formula	functional	remark	result	lab value
cubic Rb₂TeCl₆ (100)/rhombohedral CdCN₂ (011̄2) interface, coincidence cell 2	r²SCAN+rVV10 with HSE06 band edges	-	hole barrier from Rb₂TeCl₆ into CdCN₂ -0.755 eV; electron barrier from CdCN₂ into Rb₂TeCl₆ -1.28 eV	-
TiO₂ (101) [I4₁/amd]/cubic GaN (110) interface	r²SCAN+rVV10 with HSE06 band edges	-	hole barrier from TiO₂ into GaN -1.71 eV; electron barrier from GaN into TiO₂ -1.12 eV	the interface of GaN with TiO2: valence band offset = 0.09 eV (GaN's edge is the higher, oxidised Ti film, XPS), conduction band offset = 0.34 eV (GaN's edge is the higher, oxidised Ti film, XPS)
triclinic Bi₄O₇ (010)/trigonal AgScSe₂ (0001) interface	r²SCAN+rVV10 with HSE06 band edges	-	hole barrier from Bi₄O₇ into AgScSe₂ -1.36 eV; electron barrier from AgScSe₂ into Bi₄O₇ -0.622 eV	-
cubic Mg₃P₂ (110)/rhombohedral B₆P (101̄1) interface	r²SCAN+rVV10 with HSE06 band edges	-	hole barrier from Mg₃P₂ into B₆P -0.527 eV; electron barrier from B₆P into Mg₃P₂ -1.50 eV	-
cubic InP (110)/orthorhombic DyCl₃ (010) interface	r²SCAN+rVV10 with HSE06 band edges	4f levels left out	hole barrier from InP into DyCl₃ 2.97 eV; electron barrier from DyCl₃ into InP -0.429 eV	-
rhombohedral Zn₂SiO₄ (213̄1)/trigonal Ge₂Sb₂Te₅ (0001) interface	r²SCAN+rVV10 with HSE06 band edges	-	hole barrier from Zn₂SiO₄ into Ge₂Sb₂Te₅ -2.56 eV; electron barrier from Ge₂Sb₂Te₅ into Zn₂SiO₄ 1.96 eV	-
Ibam Ba2ZnAs2(010) on P-4m2 CdZnTe2(100) [zincblende (110)]	r²SCAN+rVV10 with HSE06 band edges	-	hole barrier from Ba₂ZnAs₂ into CdZnTe₂ 0.632 eV; electron barrier from CdZnTe₂ into Ba₂ZnAs₂ 0.219 eV	-
R-3c Ga2O3(01-12) on F-43m ZnS(110)	r²SCAN+rVV10 with HSE06 band edges	-	hole barrier from Ga₂O₃ into ZnS -2.24 eV; electron barrier from ZnS into Ga₂O₃ -1.01 eV	-
orthorhombic Ca₂Si (001)/monoclinic AsS₂ (100) interface	r²SCAN+rVV10 with HSE06 band edges	-	hole barrier from Ca₂Si into AsS₂ 1.14 eV; electron barrier from AsS₂ into Ca₂Si -0.235 eV	-
cubic ZnRh₂O₄ (100)/tetragonal CaHBr (001) interface	r²SCAN+rVV10 with HSE06 band edges	-	hole barrier from ZnRh₂O₄ into CaHBr 1.10 eV; electron barrier from CaHBr into ZnRh₂O₄ -1.12 eV	-
cubic KCl (110)/TiO₂ (110) [P4₂/mnm] interface, coincidence cell 2	r²SCAN+rVV10 with HSE06 band edges	-	hole barrier from KCl into TiO₂ -0.925 eV; electron barrier from TiO₂ into KCl 2.29 eV	-
orthorhombic ZrO₂ (110)/rhombohedral Zn₂SiO₄ (112̄0) interface	r²SCAN+rVV10 with HSE06 band edges	-	hole barrier from ZrO₂ into Zn₂SiO₄ -0.118 eV; electron barrier from Zn₂SiO₄ into ZrO₂ 0.532 eV	-
tetragonal Ba₂CaWO₆ (112)/cubic GaAs (110) interface	r²SCAN+rVV10 with HSE06 band edges	-	hole barrier from Ba₂CaWO₆ into GaAs -3.01 eV; electron barrier from GaAs into Ba₂CaWO₆ -0.0671 eV	-
cubic Mg₂Ge (110)/cubic MgO (100) interface	r²SCAN+rVV10 with HSE06 band edges	-	hole barrier from Mg₂Ge into MgO 3.49 eV; electron barrier from MgO into Mg₂Ge -2.78 eV	-
tetragonal K₂PtCl₄ (111)/rhombohedral La₂GeI₂ (0001) interface	r²SCAN+rVV10 with HSE06 band edges	-	hole barrier from K₂PtCl₄ into La₂GeI₂ -1.17 eV; electron barrier from La₂GeI₂ into K₂PtCl₄ 1.27 eV	-
tetragonal Si₃Ge (210) [diamond structure (310)]/cubic RbH (100) interface	r²SCAN+rVV10 with HSE06 band edges	-	hole barrier from Si₃Ge into RbH 1.28 eV; electron barrier from RbH into Si₃Ge -1.80 eV	-
P2/c ZnWO4(010) on I-42d CuInS2(101)	r²SCAN+rVV10 with HSE06 band edges	-	hole barrier from ZnWO₄ into CuInS₂ -2.07 eV; electron barrier from CuInS₂ into ZnWO₄ 1.09 eV	-
cubic Ca₃BiN (100)/cubic KI (100) interface	r²SCAN+rVV10 with HSE06 band edges	-	hole barrier from Ca₃BiN into KI 4.24 eV; electron barrier from KI into Ca₃BiN 0.238 eV	-
cubic AgSbF₆ (100)/cubic GaN (100) interface	r²SCAN+rVV10 with HSE06 band edges	-	hole barrier from AgSbF₆ into GaN -2.43 eV; electron barrier from GaN into AgSbF₆ -2.10 eV	-
cubic SiC₂N₄ (111)/cubic ZrO₂ (111) interface	r²SCAN+rVV10 with HSE06 band edges	-	hole barrier from SiC₂N₄ into ZrO₂ 1.05 eV; electron barrier from ZrO₂ into SiC₂N₄ 1.62 eV	-
orthorhombic SrZnO₂ (001)/hexagonal InGaO₃ (0001) interface	r²SCAN+rVV10 with HSE06 band edges	-	hole barrier from SrZnO₂ into InGaO₃ -0.0884 eV; electron barrier from InGaO₃ into SrZnO₂ 0.470 eV	-
rhombohedral RbNdSe₂ (0001)/hexagonal WSe₂ (0001) interface	r²SCAN+rVV10 with HSE06 band edges	4f levels left out	hole barrier from RbNdSe₂ into WSe₂ 1.10 eV; electron barrier from WSe₂ into RbNdSe₂ 2.19 eV	-
Fm-3m SrO(100) on R-3m Bi2Te2Se(0001)	r²SCAN+rVV10 with HSE06 band edges	-	hole barrier from SrO into Bi₂Te₂Se -0.0120 eV; electron barrier from Bi₂Te₂Se into SrO 4.47 eV	-
hexagonal In₂Se₃ (101̄0)/rhombohedral RbLaO₂ (0001) interface	r²SCAN+rVV10 with HSE06 band edges	-	hole barrier from In₂Se₃ into RbLaO₂ -0.776 eV; electron barrier from RbLaO₂ into In₂Se₃ -3.66 eV	-
cubic BAs (100)/cubic CaO (100) interface	r²SCAN+rVV10 with HSE06 band edges	-	hole barrier from BAs into CaO 3.51 eV; electron barrier from CaO into BAs -0.0502 eV	-
P-4m2 CdZnTe2(100) [zincblende (110)] on P-43m Cu3VS4(110)	r²SCAN+rVV10 with HSE06 band edges	-	hole barrier from CdZnTe₂ into Cu₃VS₄ 0.332 eV; electron barrier from Cu₃VS₄ into CdZnTe₂ -0.141 eV	-
orthorhombic HfGeTe₄ (010)/cubic GaAs (110) interface	r²SCAN+rVV10 with HSE06 band edges	-	hole barrier from HfGeTe₄ into GaAs 0.0125 eV; electron barrier from GaAs into HfGeTe₄ -0.641 eV	-
hexagonal ZnO (112̄0)/rhombohedral CdCN₂ (112̄0) interface	r²SCAN+rVV10 with HSE06 band edges	-	hole barrier from ZnO into CdCN₂ -0.139 eV; electron barrier from CdCN₂ into ZnO -1.21 eV	-
P-3m1 SrMg2As2(0001) on F-43m ZnSe(110)	r²SCAN+rVV10 with HSE06 band edges	-	hole barrier from SrMg₂As₂ into ZnSe 0.396 eV; electron barrier from ZnSe into SrMg₂As₂ -0.0877 eV	-
orthorhombic BaCu₂S₂ (100)/cubic MgS (100) interface	r²SCAN+rVV10 with HSE06 band edges	-	hole barrier from BaCu₂S₂ into MgS 1.44 eV; electron barrier from MgS into BaCu₂S₂ -0.361 eV	-
tetragonal InGaAs₂ (112) [zincblende (110)]/tetragonal BaSrTi₂O₆ (100) [perovskite (110)] interface	r²SCAN+rVV10 with HSE06 band edges	-	hole barrier from InGaAs₂ into BaSrTi₂O₆ 3.12 eV; electron barrier from BaSrTi₂O₆ into InGaAs₂ 0.370 eV	-
orthorhombic FeAs₂ (101)/cubic SrO (100) interface	r²SCAN+rVV10 with HSE06 band edges	-	hole barrier from FeAs₂ into SrO 2.44 eV; electron barrier from SrO into FeAs₂ -1.01 eV	-